First-principles data

Compound & Symmetry & Case & Theory & Result \\
\hline
AlNbO₄ (aluminum niobate) & Pnc2, no. 30 & +1.6% uniaxial strain along [100] & HSE06 hybrid DFT & a-axis lattice constant 4.885 angstrom; lattice constant b 4.558 angstrom; unit-cell edge length c 5.444 angstrom; crystallographic density D_x 5.037 g/cm^3; ⟨d_NN⟩ 1.893 angstrom; shortest bond length from Al to its first coordination sphere 1.858 angstrom \\
SnTiMg₂ & P4/mmm, no. 123 & - & r2SCAN meta-GGA & a-axis lattice constant 4.230 angstrom; unit-cell edge length c 4.411 angstrom; crystallographic density D_x 4.526 g/cm^3; ⟨d_NN⟩ 2.991 angstrom \\